First-principles data

- low-density a-InGaZnO₄ model with ρ = 5.53 g·cm⁻³, O atom (bonded to 2 In and 1 Zn; 3.47 Å from the defect) at an O vacancy (charge 0; the missing O was bonded to 3 In and 1 Ga; nearest metals In at 1.5 Å, Ga at 1.8 Å, In at 2.6 Å, In at 2.7 Å and Ga at 3.2 Å): LAK on r2SCAN geometries (remark: such values missed their lab check; a learned potential made the glass; includes a lasting rearrangement of the glass) C_Q(¹⁷O) 4.69 MHz